| crystal | theory | remark | migration energy of the B interstitial [eV] |
|---|---|---|---|
| B migration in bulk Ru | r²SCAN | this method missed its lab check | 1.75 |